- the reaction Ta(N(CH3)2)5(NH3)* → Ta(N(CH3)2)5* + NH3* on N-terminated ε-TaN(10-11): rev-vdW-DF2 Ta–N distance in the transition state, breaking bond 2.83 Å, absolute value of the transition-state imaginary frequency, frozen slab 121 1/cm, net Bader charge of the adsorbate at the transition state -0.24 e, E_ZPE(TS) − E_ZPE(IS) -0.01 eV
- reaction Ta(N(CH3)2)5* + H* → Ta(N(CH3)2)4* + HN(CH3)2* on Si-terminated TaSi2(10-12): rev-vdW-DF2 (remark: the saddle is only one stage's, and another may be higher; DFT didn't follow the whole path) Ta–N distance in the transition state, breaking bond 2.17 Å, N-H bond length in the transition state (forming bond) 1.62 Å, absolute value of the transition-state imaginary frequency, frozen slab 477 1/cm, net Bader charge of the adsorbate at the transition state -0.07 e, E_ZPE(TS) − E_ZPE(IS) 0.00 eV